Simulation summary

CdZnW$_2$O$_6$ in R3, No. 146 / DFT-PBEsol / formation energy -1.54 eV/atom
tetragonal Ca₄AlBi in P4mm / PET-MAD-S 1.6 (machine-learned potential) / formation energy -0.50 eV/atom
MnFeGe$_2$ in P6/mmm, No. 191 / DFT (LDA) / formation energy -0.18 eV/atom
BiSb3Se2Te4 in Pm / DFT (r2SCAN) (remark: doubtful: it includes the strain energy of another functional's geometry) / formation energy -0.18 eV/atom